DFT results

amorphous InGaZnO₄ cooled from the melt at 3 K/ps, O atom (bonded to 2 In and 1 Ga; 2.63 Å from the defect) at interstitial H (charge -1; as H on metal; nearest metals Zn at 1.6 Å, In at 1.8 Å, In at 3.4 Å, In at 3.4 Å and Zn at 3.4 Å) | LAK on r²SCAN geometries (remark: such values missed their lab check; a learned potential made the glass; usually not the lowest form at this charge; includes a lasting rearrangement of the glass) | C_Q (e²qQ/h) of ¹⁷O 4.45 MHz